First-principles data

Compound & System & Functional & Remark & Isotropic ¹⁷O HFCC [MHz] & ¹⁷O anisotropic HFCC A_aniso (A∥ = A_iso + 2A_aniso) [MHz] & Quadrupolar coupling constant χ of oxygen-17 [MHz] & η & Integrated spin magnetization in the atom's Voronoi volume [electrons] & Spin-up minus spin-down p occupation in the atom's PAW sphere [electrons] \\
\hline
monoclinic zirconium(IV) oxide & interstitial H neighboring substitutional N on the O site (H_i–N_O), charge -1, spin 1/2, on the O site with 3 Zr at a mean 2.09 Å, about C1 symmetry, nucleus: O with 4 Zr at 2.14 to 2.28 Å, 2.21 Å from the atom with the most spin & HSE & this charge is never the stable one & 1.66 & -5.43 & -0.33 & 0.11 & 0.067 & 0.011 \\